Simulation summary

With r2SCAN, we obtain for Al4CS2O2 (#36) a mean electron mass of 0.35 electron masses.
Calculations on ordered Ga1.5Al0.5Se0.5Te2.5 (#8) with HISS yield a computed band gap of 1.50 eV.
With PBEsol, we obtain for MoIr (P4/mmm) a density of states within about 0.2 eV of the Fermi level of 0.516 states/eV per atom and a mean Fermi velocity of 7.418 10⁵ m/s.
With r²SCAN+D3(BJ), we obtain for Li2BeSnSe4 (#82) a mean electronic relative permittivity of 5.523, a long-wavelength refractive index (mean over directions) of 2.350 and a birefringence (extraordinary less ordinary index) of 0.106.
With HSE06, we obtain for titanium orthosilicate (#82) a lattice constant a of 5.564 Å, a lattice constant c of 7.870 Å, a density of 1.907 g/cm³ and a mean distance to the nearest neighbour of 1.646 Å.
With PBEsol, we obtain for ZrCoNiZn (#216) (-0.5% uniaxial strain along [111]) a volume of 13.4 Å³ per atom.
With PBEsol, we obtain for Mg2In2O5 (#160) (-1.5% uniaxial strain along [0001]) a static permittivity of 13.7.
Calculations on RbIn2ClBr2 (#139) with r2SCAN yield a volume of 36.4 Å³ per atom.
With TM, we obtain for Ca3SeSiC2 (Cmmm) a mean electron mass of 0.28 electron masses.
With GAM, we obtain for TiIr2In (#225) a lowest optical phonon at the zone centre (negative if imaginary) of 111.6 cm⁻¹.
Calculations on YAgO2 (#10) with PBEsol yield an energy of formation of -2.20 eV per atom.
Calculations on B2 CoGa (Pm-3m) (at 6 GPa) with HSE06 yield a computed band gap of 0.00 eV.
With PBEsol, we obtain for VTa2 (P-3m1) a resistivity from phonons at 300 K (in the basal plane) of 28.47 μΩ cm, a resistivity from phonons at 300 K (along c) of 23.64 μΩ cm, an electron-phonon coupling constant λ of 1.041 and an electrons' mean free path at 300 K of 2.250 nm.
Calculations on BeAl2SiP4 (#121) with PBEsol yield an elastic Debye temperature of 595.2 K.
Calculations on Na2AgCuTe2 (#187) with r2SCAN yield a mean electron mass of 0.11 electron masses.
Calculations on ZrTaSn2S8 (#12) with HSE06 yield a volume of 23.7 Å³ per atom.
Calculations on Cu3Te2 (#155) (on the lattice of Pd3Te2) with r2SCAN yield a mean distance to the nearest neighbour of 2.699 Å and a mean distance from the Cu site to its 8 nearest neighbours of 2.779 Å.
Calculations on Sn4PbSeTe4 (#160) with r2SCAN yield a density of 6.555 g/cm³, a mean distance to the nearest neighbour of 3.057 Å, a lattice constant a of 4.469 Å, a lattice constant c of 55.86 Å and a mean distance from the Pb site to its 6 nearest neighbours of 3.203 Å.
Calculations on K2BiIO6 (Fm-3m) with RPA@r²SCAN yield an energy of formation of -1.19 eV per atom.
With AM05, we obtain for LaZnAl (C2/m) a density of states within about 0.2 eV of the Fermi level of 0.741 states/eV per atom.
Calculations on Nb5Pt3 (Cmmm) with HSE03 yield a computed band gap of 0.00 eV.
With rVV10, we obtain for Ca2LaSe3 (#71) a volume of 27.3 Å³ per atom.
Calculations on Mg2NbPd3 (#123) (+2% biaxial strain in the (100) plane) with r2SCAN yield a density of states within about 0.2 eV of the Fermi level of 0.417 states/eV per atom and a mean in-plane stress, positive in tension of 4.519 GPa.
Calculations on Mn2CoGa (F-43m) (+1.6% biaxial strain in the (111) plane) with r2SCAN (remark: without LO-TO splitting) yield a top optical phonon of 285 cm⁻¹.
Calculations on ordered Cd0.5Mg0.5S0.25Se0.75 (#38) with HSE06 yield a volume of 26.7 Å³ per atom.
With HISS, we obtain for BaMgGe (#129) a computed band gap of 0.00 eV.
With PET-MAD-S 1.6 (machine-learned potential), we obtain for ordered Mg0.75Cd0.25Se0.5Te0.5 (#160) a bulk modulus of 41 GPa.
Calculations on SrCa3Te2S2 (Cmmm) (+0.75% biaxial strain in the (001) plane) with r2SCAN yield a computed band gap of 2.25 eV.
Calculations on L10 PdCu with r2SCAN (remark: doubtful) yield a density of states within about 0.4 eV of the Fermi level of 1.021 states/eV per atom.
Calculations on MnZn3Te4 (#111) with PET-OMat-S (machine-learned potential) yield an energy of formation of -0.39 eV per atom.
Calculations on Ba2ScRuO6 (#166) (on the lattice of Ba2LaRuO6) with SevenNet-0 (machine-learned potential) yield a lowest optical phonon at the zone centre (negative if imaginary) of -204.9 cm⁻¹.
With PBEsol, we obtain for zincblende cadmium selenide (-3% uniaxial strain along [110]) an energy relative to the unstrained cell of 3.598 meV/atom and a uniaxial stress, positive in tension of -1.360 GPa.